otherwise clean Ge(001)-2×1 with an in-plane strain of −3.0%, reaction BH2* → BH* + H* (decomposition of an adsorbed fragment; the group's H moves to a surface Ge atom that is two bonds from its site, and its B atom bonds to a surface Ge atom that is bonded to its site) at the two atoms of one dimer (Ge-BH2 and Ge-H), 2.41 nm² cell by RPBE//r2SCAN+rVV10 (remark: r2SCAN+rVV10 missed its lab check on barriers; the surface rearranged as it relaxed) => activation barrier 1.60 eV, reverse barrier 0.90 eV
sinoite (disilicon dinitride oxide), silicon vacancy, charge -4, atom: Si with 3 N at 1.59 to 1.77 Å and 1 O at 1.66 Å, 2.9 Å from the defect by DFT (r2SCAN) => Bader charge of Si (ground state) 3.12 e, change in the Bader charge of Si (from the perfect crystal) -0.01 e
the bcc Mo(110) / 4 atomic planes of rock-salt TiN(001) / bcc Mo(110) junction, listed from the bottom up, matched at 7:5:7 surface cells, strained by up to 2.6%, each crystal's close-packed rows turned from the last one's by 9° then 9° by DFT-PBEsol (remark: the same calculation in r2SCAN missed its lab check; an idealized interface) => work of adhesion (between the TiN and the upper Mo) 2.99 J/m²
octafluorocyclobutane adsorbed on bare W(110), coverage 0.88 per nm², intact by rev-vdW-DF2 (remark: the same calculation in r2SCAN+rVV10 missed its lab check) => adsorption energy (negative if bound) -0.28 eV